Calculations on C4H5EuN2O7S [P2_1/c] with r2SCAN+rVV10 yield a single-crystal elastic constant C44 of 11.4 GPa, a single-crystal elastic constant C55 of 21.8 GPa, a single-crystal elastic constant C66 of 6.2 GPa, a single-crystal elastic constant C15 of 8.9 GPa, a single-crystal elastic constant C25 of 1.7 GPa and a single-crystal elastic constant C35 of 4.9 GPa.
Calculations on TaNiRhIr [Pmmm] with r2SCAN yield a single-crystal elastic constant C44 of 190 GPa, a single-crystal elastic constant C55 of 188 GPa and a single-crystal elastic constant C66 of 176 GPa.
With r2SCAN+rVV10, we obtain for cesium diiodobromide (CsI2Br) [Pnma] a single-crystal elastic constant C11 of 20.6 GPa, a single-crystal elastic constant C12 of 5.4 GPa, a single-crystal elastic constant C13 of 12.6 GPa, a single-crystal elastic constant C22 of 21.1 GPa, a single-crystal elastic constant C23 of 6.5 GPa and a single-crystal elastic constant C33 of 17.3 GPa.
Calculations on Zn2Mn3O8 [C2/m] with r2SCAN+U yield a single-crystal elastic constant C44 of 96.0 GPa, a single-crystal elastic constant C55 of 58.6 GPa, a single-crystal elastic constant C66 of 16.2 GPa, a single-crystal elastic constant C15 of 21.8 GPa, a single-crystal elastic constant C25 of -10.6 GPa and a single-crystal elastic constant C35 of -37.9 GPa.
Calculations on Bi(SO4)F [C2/m] with r2SCAN yield a single-crystal elastic constant C44 of 12.8 GPa, a single-crystal elastic constant C55 of 25.1 GPa, a single-crystal elastic constant C66 of 2.1 GPa, a single-crystal elastic constant C15 of 5.4 GPa, a single-crystal elastic constant C25 of -10.4 GPa and a single-crystal elastic constant C35 of 1.3 GPa.
Calculations on huanzalaite (magnesium wolframate) with r2SCAN yield a single-crystal elastic constant C11 of 232 GPa, a single-crystal elastic constant C12 of 102 GPa, a single-crystal elastic constant C13 of 103 GPa, a single-crystal elastic constant C22 of 230 GPa, a single-crystal elastic constant C23 of 93.8 GPa and a single-crystal elastic constant C33 of 298 GPa.
Calculations on wurtzstannite copper zinc silicon selenide with r2SCAN yield a single-crystal elastic constant C44 of 27.0 GPa, a single-crystal elastic constant C55 of 26.4 GPa and a single-crystal elastic constant C66 of 29.4 GPa.
Calculations on Nb2WSeS5 [Cm] with r2SCAN+rVV10 yield a single-crystal elastic constant C46 of 3.3 GPa.
Calculations on BaLaAgTeSe2 [Cmcm] with r2SCAN+rVV10 (remark: elastically unstable) yield a single-crystal elastic constant C11 of 90.6 GPa, a single-crystal elastic constant C12 of 28.9 GPa, a single-crystal elastic constant C13 of 15.2 GPa, a single-crystal elastic constant C22 of 49.3 GPa, a single-crystal elastic constant C23 of 20.6 GPa and a single-crystal elastic constant C33 of 65.7 GPa.
Calculations on Ag5Cl5F2 [C2/m] with r2SCAN yield a single-crystal elastic constant C46 of 4.5 GPa.
With r2SCAN+rVV10, we obtain for Y6Sb2AsSe3 [C2/m] a single-crystal elastic constant C11 of 165 GPa, a single-crystal elastic constant C12 of 27.3 GPa, a single-crystal elastic constant C13 of 29.1 GPa, a single-crystal elastic constant C22 of 137 GPa, a single-crystal elastic constant C23 of 68.0 GPa and a single-crystal elastic constant C33 of 132 GPa.
With r2SCAN, we obtain for ScHfS3 [P21/m] a single-crystal elastic constant C44 of 51.2 GPa, a single-crystal elastic constant C55 of 38.0 GPa, a single-crystal elastic constant C66 of 31.2 GPa, a single-crystal elastic constant C15 of 1.7 GPa, a single-crystal elastic constant C25 of 6.7 GPa and a single-crystal elastic constant C35 of 27.9 GPa.
With r2SCAN, we obtain for TiFePd6 [P4/mmm] a single-crystal elastic constant C11 of 260 GPa, a single-crystal elastic constant C12 of 155 GPa, a single-crystal elastic constant C13 of 159 GPa, a single-crystal elastic constant C33 of 257 GPa, a single-crystal elastic constant C44 of 111 GPa and a single-crystal elastic constant C66 of 110 GPa.
With r2SCAN, we obtain for HfPt6Ag [P4/mmm] a single-crystal elastic constant C11 of 308 GPa, a single-crystal elastic constant C12 of 192 GPa, a single-crystal elastic constant C13 of 190 GPa, a single-crystal elastic constant C33 of 309 GPa, a single-crystal elastic constant C44 of 94.8 GPa and a single-crystal elastic constant C66 of 99.9 GPa.
With r2SCAN, we obtain for Mg4Ag2In5 [P2/m] a single-crystal elastic constant C44 of 26.3 GPa, a single-crystal elastic constant C55 of 19.2 GPa, a single-crystal elastic constant C66 of 21.2 GPa, a single-crystal elastic constant C15 of -4.9 GPa, a single-crystal elastic constant C25 of -2.4 GPa and a single-crystal elastic constant C35 of 0.2 GPa.
With r2SCAN, we obtain for Sr2Zn7Al [P-4m2] a single-crystal elastic constant C11 of 100 GPa, a single-crystal elastic constant C12 of 19.8 GPa, a single-crystal elastic constant C13 of 48.7 GPa, a single-crystal elastic constant C33 of 78.8 GPa, a single-crystal elastic constant C44 of 35.8 GPa and a single-crystal elastic constant C66 of 23.6 GPa.